Simulation summary

[r2SCAN+rVV10] WF6/Ge(100)-(2×1) with SH and H on opposite ends of each dimer and every SH on the same side of the row, coverage 0.78 per nm², intact (remark: the gap nearly closes, so it's sensitive to the cell and method): slab deformation energy = 0.02 eV, ΔE_def of the adsorbate = 0.01 eV, adsorbate-surface interaction energy E_int at the adsorbed geometry = -0.38 eV, change in nonlocal dispersion energy on adsorption = -0.25 eV
[transition-state theory on r2SCAN+rVV10] otherwise clean AlSb(110) surface, reaction PH3(g) + CH3* → PH2* + CH4(g) (exchange with a surface group; the molecule's H atom bonds to the surface group's C atom, and the rest of the molecule stays on the surface) at a surface Al atom, a neighbouring Sb bears H, 1.61 nm² cell (remark: not checked against measurements; the barrier may be largely the molecule's release from another site): base-10 logarithm of the per-site rate (s⁻¹, per free site) of barrier crossing from the gas at 1 Torr and 400 °C = 0.1, base-10 logarithm of the per-site rate (s⁻¹, per free site) of barrier crossing from the gas at 1 Torr and 550 °C = 0.4, base-10 logarithm of the per-site rate (s⁻¹, per free site) of barrier crossing from the gas at 1 Torr and 700 °C = 0.6, log10(k/s⁻¹) from the adsorbed state at 400 °C = 2.8, log10(k/s⁻¹) from the adsorbed state at 550 °C = 4.4, log10(k/s⁻¹) from the adsorbed state at 700 °C = 5.6
[PBE0-D3(BJ)/SMD//B3LYP-D4] aqueous cleavage of the Ge-O bond of GeH(GeH3)2-OH (a cluster model of germanium) by OH⁻, 3 further explicit waters, etchant at 1 mol/L, associative path (remark: this method missed its lab check; the change with temperature is unreliable): log10 of the per-bond transition state theory rate in s⁻¹ at 80 °C in 1 M etchant = 5.6
[r2SCAN+rVV10 with HSE06 band edges] Al4Sb3As [P-43m, cubic], Ru_Al, an ordered alloy, in the growth that favours it most, with chemical potentials relative to the elements of -1.3 eV for Ru and -0.48 eV for Al (remark: the defect may not keep this charge in a larger cell; not checked against measurements): formation energy at the VBM for charge state +2 = 3.33 eV
[HSE06] O_i near the a-HfO2/a-Al2O3 interface, 5.1 Å into the amorphous Al2O3 from interface 2, bonded to 2 O at charge +2, bonded to 3 Al at charge -2 (remark: one site in one model; the glass itself may hold the carrier; the defect moves or rebonds away from this site; its depth differs with its charge; this method missed its lab check; includes rebonding): mass-weighted structural difference between the equilibrium geometries in charge states +2 and 0 = 19.1 amu^½ Å
[HSE06-D3(BJ)] β-Si3N4(0001) with surface densities of 6.0 nm⁻² for OH and 6.0 nm⁻² for NH, band of the symmetric Hf-Cl stretch of Cl bonded to Hf (one mode per cell) at the reacting site after the step O-H* + HfCl4 → O-HfCl3* + HCl, 1.5 nm² cell (remark: not checked against measurements; the product may have lower forms; less sure, as it couples to atoms that were held): IR intensity per cell from the dynamic dipole normal to the surface = 8.6 km/mol
[r2SCAN ΔSCF] hexagonal La2O3 [P-3m1, trigonal], nearest-neighbor H_i–Zr_La pair, charge +2, on the O site with 4 La at 2.37 to 2.45 Å, atom: Zr with 5 O at 2.03 to 2.14 Å and 1 H at 2.51 Å, part of the defect (remark: such values missed their lab check, which had only other elements): Zr 3d XPS chemical shift vs. Zr on the La site (q = +1) = -0.10 eV, initial-state Zr 3d binding-energy shift with respect to the Zr_La defect with charge +1 = -0.21 eV, final-state relaxation contribution to the Zr 3d BE shift (reference: Zr on the La sublattice at charge +1) = 0.11 eV
[r2SCAN+rVV10] freestanding (100)-oriented film of rocksalt ZnO (Fm-3m, 8 cation layers thick), 2×2 cell, with 4 H2O taken up on each face per 36 Å² cell (remark: not checked against measurements): cation-plane spacing d(1–2), numbered from the outermost plane, mean of top and bottom = 2.266 Å, cation-plane spacing d(2–3), numbered from the outermost plane, mean of top and bottom = 2.096 Å, cation-plane spacing d(3–4), numbered from the outermost plane, mean of top and bottom = 2.139 Å, cation-plane spacing d(4–5), numbered from the outermost plane, mean of top and bottom = 2.122 Å
[r²SCAN] TaN (40-43) twin boundary (WC type) (remark: a lower structure may exist): shortest N-N contact = 2.60 Å, closest N-Ta approach = 2.00 Å, shortest Ta-Ta contact = 2.74 Å
[r²SCAN] Ru [P63/mmc], cleavage through a sheet of Mo on Ru sites in the (0001) plane, 3.95 Mo per nm² or 1 per 4 primitive cells of the plane, neutral cell, cut between atomic planes 2.13 Å apart (remark: not checked against measurements): ideal work of separation to form two relaxed surfaces = 5.76 J m⁻²
[r²SCAN] tetragonal ZrO2 (P42/nmc) with Al at 12.5% of cation sites, vacancies on 3.12% of O sites for charge compensation, and the dopants clustered on neighbouring sites, stress-free, Zr28Al4O62 cell (remark: the same calculation in r2SCAN+rVV10 missed its lab check; the tetragonal cell is distorted, and is tetragonal only on average): direction-averaged clamped-strain static permittivity = 36.9, lowest principal clamped static permittivity ε^S = 19.9, intermediate principal value of the clamped static dielectric tensor = 35.8, largest principal low-frequency dielectric constant, clamped (fixed strain) = 55.0
[HSE06-D3(BJ) on r2SCAN+rVV10 geometries] one N2 molecule on unsupported monolayer 1H-WS2 with a double S vacancy spanning both faces at the shortest possible distance (remark: r2SCAN+rVV10 missed its lab check on the few such cases measured; the top is a crossing of two spin states, not a saddle; the spin crossing may be too high; the gas bonds to the opening on its way, and may stay there; the molecule splits and forms again on the way; the molecule can also react with the sheet; partly strain, at r2SCAN+rVV10's lattice constant): permeation transition-state energy relative to the gas phase = 1.16 eV, penetration barrier relative to the physisorption minimum = 1.37 eV
[HSE06] sapphire (Al2O3), nearest-neighbor Mg_Al–Ge_Al pair, in its lowest form at each charge (remark: the pair may not be bound; not checked against measurements): ΔE^f (q = -2, EF = Ev, hydrostatic, ΔV/V0 = -1.5%) = 421 meV, ΔE^f (q = -2, EF = Ev, hydrostatic, ΔV/V0 = +1.5%) = -418 meV, formation energy at -2% (001) biaxial strain relative to the unstrained crystal, charge state -2, Fermi level at the valence band maximum = 950 meV, formation energy at +2% (001) biaxial strain relative to the unstrained crystal, charge state -2, Fermi level at the valence band maximum = -1384 meV, formation enthalpy change of the defect in charge state -2 with uniaxial loading along [100] to -1% strain, preferred orientation, Fermi energy at the valence-band edge = 144 meV, formation enthalpy change of the defect in charge state -2 with uniaxial loading along [100] to +1% strain, preferred orientation, Fermi energy at the valence-band edge = -274 meV
[r²SCAN] amorphous In-Ga-Zn-O (In:Ga:Zn = 1:1:2), Zn atom (bonded to 4 O; 3.52 Å from the defect) at an O vacancy (charge 0; the missing O was bonded to 1 In, 1 Ga and 2 Zn; nearest metals Zn at 1.8 Å, In at 1.9 Å, Zn at 1.9 Å, Ga at 2.5 Å and Zn at 3.4 Å) (remark: not checked against measurements; a learned potential made the glass; with the core hole its sign may differ): Zn 1s BE shift (initial state only) vs. mean Zn BE of the defect-free film = -0.10 eV, initial-state Zn 1s core-level binding energy shift relative to the same atom in the defect-free structure = 0.06 eV
[r²SCAN] amorphous In-Ga-Zn-O (In:Ga:Zn = 3:1:1), O atom (bonded to 4 In; 2.63 Å from the defect) at an O vacancy with one H 2.2 Å away (charge -1; as H on metal; the missing O was bonded to 4 In; the metals nearest to the vacant site are In at 1.8 Å, In at 2.0 Å, In at 2.4 Å, In at 2.6 Å and In at 3.7 Å) (remark: not checked against measurements; a learned potential made the glass; it may ionize in a larger cell; metals trap two of the electrons, and in HSE06 such forms are almost never as stable as charge +1; without the cell's charged background, about 0.2 eV higher per unit of positive charge; with the core hole its sign may differ): O 1s BE shift (initial state only) vs. mean O BE of the defect-free film = -0.28 eV, initial-state O 1s core-level binding energy shift relative to the same atom in the defect-free structure = -0.16 eV
[LAK on r2SCAN geometries] In-Zn-O in the amorphous phase (In:Zn at. ratio 1:2), O atom (bonded to 3 In and 1 Zn; 2.92 Å from the defect) at an O vacancy with two H 4.3 Å away (charge 0; as two H on metals; the missing O was bonded to 4 In; the metals nearest to the vacant site are In at 2.2 Å, In at 2.7 Å, In at 2.7 Å, In at 2.9 Å and Zn at 3.0 Å) (remark: such values missed their lab check; a learned potential made the glass; includes a lasting rearrangement of the glass): ¹⁷O quadrupole coupling C_Q (eQV_zz/h) = 2.45 MHz
[PBEsol ΔSCF on r2SCAN+rVV10 geometries] OH-terminated anatase TiO2(001) (4.7 terminal OH nm⁻²), N atom (bonded to 3 H, and to Ti of the surface) of intact adsorbed NH3, coverage 0.78 per nm² (remark: the real surface's full reconstruction is left out; at best metastable, as a reacted form is lower): N 1s core-level binding energy (CLBE, from the surface's pre-adsorption vacuum level, aligned to one measured peak) = 405.76 eV
[PBE0-D3(BJ)//ωB97X-D3(BJ)] the gas-phase dissociation Co(C2Me2)(CO)2(NO) → Co(C2Me2)(CO)(NO) + CO, C2Me2: 2-butyne (remark: not checked against measurements): D_0 = 0.67 eV
[TASK] O interstitial near the Al2SiO5/GaN(0001) interface, 3.1 Å into the amorphous Al2SiO5 from interface 2, the N face, (000-1), of GaN against Al2SiO5, bonded to 1 Al + 1 O at charge +1, bonded to 1 Al + 1 Si at charge -2 (remark: one site in one model; the defect moves or rebonds away from this site; the same calculation in HSE06 missed its lab check): U_eff = E(q+1) + E(q−1) − 2E(q) at q = 0 = 1.71 eV
[r2SCAN+rVV10] amorphous GeSe, one Ar atom, at one cell's bottleneck, in a ring of 10 Ge and 6 Se atoms, centred 2.32 Å from the nearest atom of the undisturbed glass, closest contact Ar to Se 2.97 Å, at the transition state (remark: a learned potential made the glass; the top is approximate, as no saddle converged): q_Bader(Ar) = -0.06 e, largest single-atom displacement of the glass network = 0.71 Å, glass strain energy = 0.48 eV
[r2SCAN+rVV10//rev-vdW-DF2] *MoOCl3 → *MoCl3 + *O on C2H5*-precovered Mo(110), 3.6 C2H5* nm⁻², 1.12 nm² cell (remark: the same calculation in rev-vdW-DF2 missed its lab check on clean surfaces' barriers; the layer rearranges into a higher form than its reference, and a lower one may exist; only an estimate, as no saddle converged): Ea,app (from the gas-phase reactant) = -4.40 eV, ΔEa,app (covered − clean), with gas-phase reference states = 0.80 eV
[harmonic transition-state theory on RPBE//rev-vdW-DF2] elementary step Al(CH3O)(CH3)* → Al(CH3)* + CH3O* on the Al-terminated D0₂₃-ZrAl3(110) slab: log10 of the rate constant of the forward reaction in s⁻¹ at 200 °C = 5.2, log10 of the rate constant of the forward reaction in s⁻¹ at 300 °C = 6.4, log10 of the rate constant of the forward reaction in s⁻¹ at 400 °C = 7.3, log10(k_rev/s⁻¹) at 300 °C, per site at unit coverages = 7.2
[r2SCAN molecular dynamics] hydroxylated monoclinic HfO2(-111), with 2.3 terminal OH, 2.3 bridging OH and 2.3 H2O per nm², one impact of a neutral 25 eV Ar atom, incident along the normal, on a line that passes 1.16 Å from H 0.2 Å above the top and 1.18 Å from O 0.3 Å below the top, slab at 0 K, depths below the host's highest atom, negative above it (remark: the total energy wasn't well conserved; one trajectory, not a mean): substrate kinetic energy Ek at 42.1 fs = 5.10 eV, substrate kinetic energy Ek at 51.6 fs = 7.23 eV, substrate kinetic energy Ek at 59.4 fs = 7.19 eV, substrate kinetic energy Ek at 71.3 fs = 6.78 eV, substrate kinetic energy Ek at 97.1 fs = 7.35 eV, substrate kinetic energy Ek at 107.7 fs = 6.59 eV
[r²SCAN] In-Ga-O in the amorphous phase (In:Ga at. ratio 3:1), O atom (bonded to 2 In and 1 Ga; to 3 In and 1 Ga without the defect; 2.79 Å from the defect) at an O vacancy holding two H (charge 0; as two H on metals; the missing O was bonded to 2 In and 2 Ga; nearest metals Ga at 1.8 Å, In at 2.3 Å, Ga at 2.5 Å, In at 2.6 Å and Ga at 3.5 Å) (remark: not checked against measurements; a learned potential made the glass; with the core hole its sign may differ): O 1s BE shift (initial state only) vs. mean O BE of the defect-free film = -0.15 eV, initial-state O 1s core-level binding energy shift relative to the same atom in the defect-free structure = -0.11 eV